## Ti5Co6Ni (C2/m), neutral Ti-on-Co antisite (next to 5 Co, 1 Ni and 7 Ti), 24-atom cell, from the pure elements
GGA-PBEsol results
formation energy E$_f$: 1.3 eV

## AlFe$_3$Nb$_2$ (P6$_3$/mmc)
GGA-PBEsol results
theoretical energy gap: 0.0 eV

## InAlCl6 (C2), sheet, 1 layer
rVV10 results
ionization potential: 8.0 eV

## Nb4AlC3 (P63/mmc), Mo substituting for Nb (3-fold site), 4.17% Mo
GGA-PBEsol results
electronic density of states near the Fermi level (within about 0.4 eV): 0.321 states/eV per atom

## Pt$_3$Fe(0001) (P6$_3$/mmc), 8.9 Å thick film
MACE-MPA-0 (machine-learned potential) results
surface energy σ: 1.6 J m⁻²

## KNa2P, (110) film, about 8 Å thick (on the ordered crystal's own axes)
DFT-LDA results
conduction band minimum below the vacuum level: 2.6 eV

## BeMn$_3$Se$_4$ (P-43m)
PBEsol+DMFT results
remark: not the ground state
long-time d-shell moment in the paramagnet (maximum over sites): 4.811 μB
maximum instantaneous local moment of a d shell: 4.831 μB

## B20 NiSi (P213), Co substituting for Ni, 12.5% Co
MVS results
electronic density of states near the Fermi level (within about 0.4 eV): 0.294 states/eV per atom